Calculated properties

| formula | symmetry | case | functional | remark | result |
|---|---|---|---|---|---|
| Ag8In | I4/mmm | - | r²SCAN | - | formation energy -0.02 eV/atom |
| CoFe3PdNi3 | Imm2 | - | rev-vdW-DF2 | - | density of states within about 0.2 eV of the Fermi level 0.672 states/eV per atom; spin polarisation near the Fermi level -51.00 %; largest spin moment on one atom 2.748 μB |
| BaPbSn2O6 | Amm2 | -0.5% biaxial strain in the (001) plane | r²SCAN | - | longest distance from Ba to its first shell of neighbours 3.064 Å; strain normal to the (001) plane 0.431 % |
| CsKMgPb | Amm2 | - | r²SCAN | - | volume 45.1 Å³/atom |
| AlLiF6 | Fm-3m | - | WC | doubtful: a missing or small moment may come from starting with too little spin, or none | density of states within about 0.2 eV of the Fermi level 1.263 states/eV per atom |
| Nb3Ti4Ge4 | Immm | on the lattice of Nb3Co4Ge4 | r²SCAN | - | mean distance to the nearest neighbour 2.402 Å; mean distance from the Ti site to its 10 nearest neighbours 2.590 Å |
| TeAsI | P21/m | +2.4% biaxial strain in the (100) plane | CAM-B3LYP | - | calculated smallest direct gap 3.444 eV |
| α-diarsenic tritelluride | C2/m | +3% uniaxial strain along [001] | r2SCAN+D3(BJ) | - | energy relative to the unstrained cell 2.786 meV/atom; uniaxial stress, positive in tension 1.040 GPa |